DFT results

Crystal & System & Method & Remark & Result \\
\hline
amorphous Si$_3$N$_4$ surface with 4.3 NH$_2$ and 4.3 NH groups per nm² & surface N atom (bonded to 3 H and Si; donating an H bond to F, donating 2 H bonds to N; 0.9 Å below the adsorbate-free surface's top heavy atom) beside reacted MoF6 (split into F5Mo (on N) and F (on Si)), adsorbed at a surface density of 0.86 × 10¹⁴ per cm² & r2SCAN ΔSCF on r2SCAN+rVV10 geometries & its lab check passed, but had no case like this; one small patch, and a learned potential made the glass; the surface is metastable, as it has a lower form; other products may be lower & BE(N 1s) relative to E$_{vac}$ of the surface prior to adsorption (single-line experimental calibration) 404.38 eV; ΔBE(N 1s) vs. the substrate peak 3.36 eV; initial-state contribution to the N 1s core-level shift relative to the substrate peak 2.41 eV; final-state contribution to the N 1s core-level shift relative to the substrate peak 0.95 eV \\
clean C54-TiSi$_2$(001) & N atom (in C2H6NSn; bonded to 2 C and Sn) of reacted Sn(NMe2)4 (split into C2H6NSn (on Si and Ti), 2 × C2H6N (on Ti) and C2H6N (on Si)), adsorbed at a surface density of 0.64 × 10¹⁴ per cm² & r2SCAN ΔSCF on r2SCAN+rVV10 geometries & its lab check passed, but had no case like this; the thin slab distorts; the surface is metastable, as it has a lower form; other products may be lower & N 1s core-level binding energy relative to E$_F$ (calibrated against one experimental peak) 397.80 eV \\
bare W(110) & N atom (in N2; bonded to N, and to 3 W of the surface; one of 2 alike) of reacted N2O (split into N2 (on W) and O (on W)), coverage 0.88 per nm² & RPBE ΔSCF on r2SCAN+rVV10 geometries & its lab check passed, but had no case like this; other products may be lower & N 1s core-level binding energy relative to E$_F$ (calibrated against one experimental peak) 398.48 eV \\
amorphous InGaZnO$_4$ bearing 6.9 OH groups per square nanometer & N atom (bonded to 2 C and Zr; accepting an H bond from O) of intact adsorbed ZrCp(NMe2)3, adsorbed at a surface density of 0.86 × 10¹⁴ per cm² & HSE06 ΔSCF on r2SCAN+rVV10 geometries & its lab check passed, but had no case like this; one small patch, and a learned potential made the glass; the surface is metastable, as it has a lower form; at best metastable, as a reacted form is lower & BE(N 1s) relative to E$_{vac}$ of the surface prior to adsorption (single-line experimental calibration) 402.64 eV \\
non-crystalline Al$_2$O$_3$ layer over a non-crystalline InGaZn$_4$O$_7$ underlayer & added N atom (bonded to 2 Al at 1.84 to 1.94 Å, 1 Ga at 1.97 Å and 1 Zn at 2.00 Å; 1.2 Å into the amorphous Al2O3 from the interface) at an O vacancy with 2 N in place of 2 O beside it (charge +3; spin moment 1 μB; 1.3 Å into the amorphous Al2O3 from the interface) in a stack & r2SCAN ΔSCF on HSE06 geometries & atoms' shifts narrowly missed their lab check; one small model of the interface; the mean of any spin-split line; includes a wider rearrangement of the stack; atoms move off their sites & N 1s core-level binding energy referenced to the a-InGaZn$_4$O$_7$ VBM (calibrated against one experimental line) 395.73 eV \\
pristine (0001) facet of α-phase Al$_2$O$_3$ & N atom (bonded to 2 C and Zr) of intact adsorbed ZrCp(NMe2)3, adsorbed at a surface density of 0.73 × 10¹⁴ per cm² & PBEsol ΔSCF on r2SCAN+rVV10 geometries & its lab check passed, but had no case like this; partly dissociated, with a bond stretched by over 18%; at best metastable, as a reacted form is lower & BE(N 1s) relative to E$_{vac}$ of the surface prior to adsorption (single-line experimental calibration) 403.07 eV \\
Ru(0001) (clean surface) & N atom (in C8H24N4Ta; bonded to 2 C and Ta, and to Ru of the surface; N-C 1.46 Å, N-Ta 2.32 Å, N-surface Ru 2.15 Å) of reacted Ta(NMe2)5 (split into C8H24N4Ta (on Ru) and C2H6N (on Ru)), adsorbed at a surface density of 0.99 × 10¹⁴ per cm² & r2SCAN ΔSCF on r2SCAN+rVV10 geometries & its lab check passed, but had no case like this; other products may be lower & N 1s core-level binding energy relative to E$_F$ (calibrated against one experimental peak) 398.52 eV \\
gaseous N,N'-di-tert-butylacetamidine (HtBu-amd) & N atom (bonded to 2 C), free gas-phase molecule & HSE06 ΔSCF on r2SCAN+rVV10 geometries & - & binding energy E$_b$ of the nitrogen 1s level with respect to the vacuum level on a scale anchored to one measured peak 402.58 eV; XPS chemical shift of N 1s vs. N bonded to 3 H in NH$_3$(g) -2.94 eV \\
clean monoclinic ZrO$_2$($\bar{1}$11) slab & N atom (in C6H18N3Zr; bonded to 2 C and Zr, and to Zr of the surface; N-C 1.46 to 1.47 Å, N-Zr 2.24 Å, N-surface Zr 2.32 Å) of reacted Zr(NMe2)4 (split into C6H18N3Zr (on O and Zr) and C2H6N (on Zr)), adsorbed at a surface density of 0.75 × 10¹⁴ per cm² & PBEsol ΔSCF on r2SCAN+rVV10 geometries & its lab check passed, but had no case like this; other products may be lower & BE(N 1s) relative to E$_{vac}$ of the surface prior to adsorption (single-line experimental calibration) 403.39 eV \\
bare RuAl(110) & N atom (in C4H12N2Si; bonded to 2 C and Si) of reacted SiH2(NMe2)2 (split into C4H12N2Si (on Al and Ru) and 2 × H (on Ru)), coverage 1.00 per nm² & r2SCAN ΔSCF on r2SCAN+rVV10 geometries & its lab check passed, but had no case like this; other products may be lower & N 1s core-level binding energy relative to E$_F$ (calibrated against one experimental peak) 398.22 eV \\
amorphous SiO2 with 4.1 OH per nm² & N atom (in C16H41HfN4; bonded to 2 C and Hf; N-C 1.45 to 1.46 Å, N-Hf 2.08 Å; one of 2 alike) of reacted Hf(NEt2)4 (turned into C16H41HfN4 (with H from the slab, on O)), coverage 0.34 per nm² & HSE06 ΔSCF on r2SCAN+rVV10 geometries & its lab check passed, but had no case like this; one small patch, and a learned potential made the glass; the surface is metastable, as it has a lower form; other products may be lower & BE(N 1s) relative to E$_{vac}$ of the surface prior to adsorption (single-line experimental calibration) 402.44 eV \\
pristine AlN (10$\bar{1}$0) facet & surface N atom (bonded to 3 Al; level with the surface's top heavy atom; one of 6 alike) & r2SCAN ΔSCF on r2SCAN+rVV10 geometries & its lab check passed, but had no case like this & binding energy E$_b$ of the nitrogen 1s level with respect to the vacuum level on a scale anchored to one measured peak 400.17 eV; ΔBE(N 1s) vs. the substrate peak -0.94 eV; initial-state contribution to the N 1s core-level shift relative to the substrate peak -0.97 eV; final-state contribution to the N 1s core-level shift relative to the substrate peak 0.03 eV \\
gaseous 1,2,4-triazole & N atom (bonded to 2 C), free gas-phase molecule & PBEsol ΔSCF on r2SCAN+rVV10 geometries & - & binding energy E$_b$ of the nitrogen 1s level with respect to the vacuum level on a scale anchored to one measured peak 405.11 eV; XPS chemical shift of N 1s vs. N bonded to 3 H in NH$_3$(g) -0.41 eV \\
Rh(111) (clean surface) & N atom (in H3N2; bonded to 2 H and N, and to Rh of the surface) of the adsorbed product of the step N2H4 → NHNH2* + H* (N2H4 dissociates at a bond to H), adsorbed at a surface density of 1.01 × 10¹⁴ per cm² & r2SCAN ΔSCF on r2SCAN+rVV10 geometries & the product may have lower forms & N 1s core-level binding energy relative to E$_F$ (calibrated against one experimental peak) 400.52 eV \\
bare cubic TaN(100), distorted & surface N atom (bonded to 5 Ta, and to Hf of the adsorbate; 0.5 Å below the adsorbate-free surface's top heavy atom) beside intact adsorbed HfCl4, coverage 0.65 per nm² & RPBE ΔSCF on r2SCAN+rVV10 geometries & its lab check passed, but had no case like this; the thin slab distorts; the surface is metastable, as it has a lower form; the slab is probably too thin, so it may be 0.4 eV off & N 1s core-level binding energy relative to E$_F$ (calibrated against one experimental peak) 398.36 eV; ΔBE(N 1s) vs. the substrate peak -0.09 eV \\
GaN(10-10), with one OH on each top Ga and one H on each top N & surface N atom (bonded to H and 3 Ga; donating an H bond to O; 1.7 Å below the surface's top heavy atom; one of 6 alike) & PBEsol ΔSCF on r2SCAN+rVV10 geometries & its lab check passed, but had no case like this & binding energy E$_b$ of the nitrogen 1s level with respect to the vacuum level on a scale anchored to one measured peak 403.14 eV; ΔBE(N 1s) vs. the substrate peak 0.81 eV \\
amorphous HfO2 with 6.7 OH per nm² & N atom (bonded to 2 C, and to Hf of the surface) of intact adsorbed imidazole, coverage 0.84 per nm² & HSE06 ΔSCF on r2SCAN+rVV10 geometries & its lab check passed, but had no case like this; one small patch, and a learned potential made the glass & BE(N 1s) relative to E$_{vac}$ of the surface prior to adsorption (single-line experimental calibration) 404.10 eV \\
Ir(111) (clean surface) & N atom (bonded to 3 F, and to Ir of the surface) of intact adsorbed NF3, adsorbed at a surface density of 0.98 × 10¹⁴ per cm² & PBEsol ΔSCF on r2SCAN+rVV10 geometries & its lab check passed, but had no case like this; at best metastable, as a reacted form is lower & N 1s core-level binding energy relative to E$_F$ (calibrated against one experimental peak) 404.93 eV \\
bare Cu(111) & N atom (bonded to 3 C, and to Cu of the surface) of intact adsorbed NMe3, coverage 1.14 per nm² & r2SCAN ΔSCF on r2SCAN+rVV10 geometries & its lab check passed, but had no case like this & N 1s core-level binding energy relative to E$_F$ (calibrated against one experimental peak) 399.95 eV \\
bare MgO(100) & N atom (bonded to 2 H and C, and to Mg of the surface) of intact adsorbed aniline, coverage 0.71 per nm² & r2SCAN ΔSCF on r2SCAN+rVV10 geometries & - & BE(N 1s) relative to E$_{vac}$ of the surface prior to adsorption (single-line experimental calibration) 405.15 eV \\
pristine p(2×2)-reconstructed Si(100) with buckled dimers & N atom (bonded to H and 2 C, and to Si of the surface) of intact adsorbed HNEt2, adsorbed at a surface density of 0.85 × 10¹⁴ per cm² & r2SCAN ΔSCF on r2SCAN+rVV10 geometries & - & BE(N 1s) relative to E$_{vac}$ of the surface prior to adsorption (single-line experimental calibration) 406.05 eV \\
pristine TiN (100) facet & N atom (bonded to 2 C and Zr, and to Ti of the surface; N-C 1.46 to 1.47 Å, N-Zr 2.33 Å, N-surface Ti 2.26 Å; one of 2 alike) of intact adsorbed ZrCp(NMe2)3, adsorbed at a surface density of 0.86 × 10¹⁴ per cm² & RPBE ΔSCF on r2SCAN+rVV10 geometries & its lab check passed, but had no case like this; the hole is probably overscreened in this small cell & N 1s core-level binding energy relative to E$_F$ (calibrated against one experimental peak) 398.95 eV; ΔBE(N 1s) vs. the substrate peak 1.73 eV \\
bare GaAs(110) & N atom (bonded to 2 C, and to Ga of the surface) of intact adsorbed pyridine, coverage 0.74 per nm² & PBEsol ΔSCF on r2SCAN+rVV10 geometries & its lab check passed, but had no case like this; less sure, as electrons probably drifted into a level that the hole pulls down & BE(N 1s) relative to E$_{vac}$ of the surface prior to adsorption (single-line experimental calibration) 404.79 eV \\
TaN(001)–amorphous HfO$_2$–TaN(001) junction & N atom (bonded to 1 Hf at 2.08 Å and 4 Ta at 2.13 to 2.27 Å; 0.7 Å outside the electrode's outer plane) in a stack & LAK ΔSCF on r2SCAN geometries & atoms' shifts narrowly missed their lab check; one small model of the interface & N 1s core-level binding energy referenced to E$_F$ and calibrated against one experimental peak 397.10 eV; N 1s chemical shift from the mean binding energy in the electrode interior -0.73 eV \\